When the (001) surface plane of NiRhP6 (C2/m, No. 12) is calculated with r2SCAN meta-GGA, the surface energy is 0.99 J/m2.